Simulation summary

According to r2SCAN+rVV10 on r2SCAN geometries, cleavage through a sheet of Pt on Rh sites in the (111) plane of Rh (Fm-3m) (4.0 Pt per nm² or 1 per 4 primitive cells of the plane, neutral cell, cut between atomic planes 2.19 Å apart) (remark: the same calculation in r2SCAN missed its lab check; r2SCAN probably overstates the clean faces' magnetism) has a segregation energy per Pt atom from the bulk to the relaxed fracture surface (negative for an embrittler) of -0.37 eV and a relative change in relaxed work of separation with respect to the pure crystal of -4.5 %.